| Crystal | System | Method | Remark | Thermodynamic energy threshold E_thr at 0 K [eV] |
|---|---|---|---|---|
| the gas-phase dissociative ionization e⁻ + EtCp → C5H4 (SMILES [C]1C=CC=C1) + C2H5⁺ + 2 e⁻ | parent molecule: ethylcyclopentadienyl radical | PBE0-D3(BJ)//ωB97X-D3(BJ) | not checked against measurements | 12.51 |
| gas-phase ion-pair formation e⁻ + ZnH(vinyl) → ZnH⁺ + C2H3⁻ + e⁻ | - | B2GP-PLYP-D3(BJ)//ωB97X-D3(BJ) | not checked against measurements | 10.72 |